Hf2Si (I4/mcm), at stoichiometry / PBEsol + transition-state theory with r2SCAN vibrations (remark: the same calculation in r2SCAN missed its lab check on diffusion in compounds; a lower path may exist) / Arrhenius activation energy of the c-axis mass-transport diffusion coefficient of Hf (not the tracer coefficient) at 300 °C 5.83 eV / log10 D_Hf (cm²/s) at 100 °C, ∥ c, net transport, not tracer -79.2 / log10 D_Hf (cm²/s) at 300 °C, ∥ c, net transport, not tracer -51.7 / log10 D_Hf (cm²/s) at 400 °C, ∥ c, net transport, not tracer -44.1